{"formula": "monoclinic ZrO2", "sg": "P21/c", "case": "C on O's site next to Ti on Zr's site, charge +1, spin 1/2, on the O site with 3 Zr at a mean 2.09 Å, about C1 symmetry, nucleus: C with 1 O at 1.37 Å, 1 Ti at 1.97 Å and 2 Zr at 2.39 to 2.69 Å, part of the defect and with the most spin", "xc": "HSE06", "remark": "this charge is never the stable one", "¹³C hyperfine tensor eigenvalue with the smallest absolute value [MHz]": 1.16, "principal ¹³C hyperfine coupling constant of intermediate magnitude [MHz]": 11.7, "largest-magnitude principal component of the carbon-13 HFC tensor [MHz]": 165, "core contribution to A_iso(¹³C) [MHz]": -63.6}
{"formula": "4H-SiC", "sg": "P63mc", "case": "F on C's site next to vanadium (V, which isn't a vacancy) on Si's site, 4H polytype, charge -1, spin 3/2, on the hexagonal site of Si and the quasi-cubic site of C, about Cs symmetry, nucleus: C with 3 Si at 1.84 Å and 1 V at 2.04 Å, 2.04 Å from the atom with the most spin", "xc": "HSE06", "¹³C hyperfine tensor eigenvalue with the smallest absolute value [MHz]": -9.49, "principal ¹³C hyperfine coupling constant of intermediate magnitude [MHz]": -9.51, "largest-magnitude principal component of the carbon-13 HFC tensor [MHz]": -10.8, "core contribution to A_iso(¹³C) [MHz]": 1.38}
{"formula": "C", "sg": "Fd-3m", "case": "substitutional Ag atom (Ag_C), charge -1, spin 1, about C3v symmetry, nucleus: C with 4 C at 1.47 to 1.56 Å, 2.64 Å from the atom with the most spin, mean of 3 alike", "xc": "HSE06", "¹³C hyperfine tensor eigenvalue with the smallest absolute value [MHz]": -8.04, "principal ¹³C hyperfine coupling constant of intermediate magnitude [MHz]": -8.89, "largest-magnitude principal component of the carbon-13 HFC tensor [MHz]": -9.55, "core contribution to A_iso(¹³C) [MHz]": 1.01}
{"formula": "monoclinic HfO₂", "sg": "P2₁/c", "case": "C–Zr complex (C_O–Zr_Hf), charge +3, spin 1/2, on the O site with 3 Hf at a mean 2.08 Å, about C1 symmetry, nucleus: C with 2 O at 1.38 to 1.40 Å, 2 Hf at 2.31 to 2.45 Å and 1 Zr at 2.63 Å, part of the defect and with the most spin", "xc": "HSE06", "¹³C hyperfine tensor eigenvalue with the smallest absolute value [MHz]": 34.6, "principal ¹³C hyperfine coupling constant of intermediate magnitude [MHz]": 36.7, "largest-magnitude principal component of the carbon-13 HFC tensor [MHz]": 215, "core contribution to A_iso(¹³C) [MHz]": -66.3}
{"formula": "wurtzite AlN", "sg": "P63mc", "case": "Be on Al's site next to C on N's site, charge -1, spin 1/2, about C3v symmetry, nucleus: C with 3 Al at 1.90 Å, part of the defect and with the most spin", "xc": "HSE06", "¹³C hyperfine tensor eigenvalue with the smallest absolute value [MHz]": -18.6, "principal ¹³C hyperfine coupling constant of intermediate magnitude [MHz]": -18.6, "largest-magnitude principal component of the carbon-13 HFC tensor [MHz]": 149, "core contribution to A_iso(¹³C) [MHz]": -61.9}
{"formula": "c-BN", "case": "C–O complex (C_N–O_N), charge +1, spin 1/2, about C1 symmetry, nucleus: C with 4 B at 1.53 to 1.72 Å, part of the defect and with the most spin", "xc": "HSE06", "¹³C hyperfine tensor eigenvalue with the smallest absolute value [MHz]": -31.1, "principal ¹³C hyperfine coupling constant of intermediate magnitude [MHz]": -31.3, "largest-magnitude principal component of the carbon-13 HFC tensor [MHz]": 95.1, "core contribution to A_iso(¹³C) [MHz]": -46.4}
{"formula": "sapphire (Al₂O₃)", "case": "C–Zn complex (C_Al–Zn_Al), charge +3, spin 3/2, about C3 symmetry, nucleus: C with 3 O at 1.29 Å, part of the defect, 2.86 Å from the atom with the most spin", "xc": "HSE06", "remark": "a state with opposed spins is lower; the ground state is unsure", "¹³C hyperfine tensor eigenvalue with the smallest absolute value [MHz]": -0.17, "principal ¹³C hyperfine coupling constant of intermediate magnitude [MHz]": -0.17, "largest-magnitude principal component of the carbon-13 HFC tensor [MHz]": 0.72, "core contribution to A_iso(¹³C) [MHz]": -0.01}